Within one-shot HSE06 on r²SCAN+rVV10 orbitals and geometries, the 4-cation-layer unsupported (101) slab of anatase TiO2 (space group I41/amd) (2×1 cell, with 1 H2O taken up on each face per 39 Å² cell) (remark: not checked against measurements; these methods wrongly put other TiO2 phases below rutile) is found to have a total energy referenced to the bulk P42/mnm rutile phase and isolated H2O molecules (T = 0 K) of -6.5 meV per cation and an excess energy of the underlying bulk polymorph over bulk rutile (P42/mnm) of -90.5 meV per cation.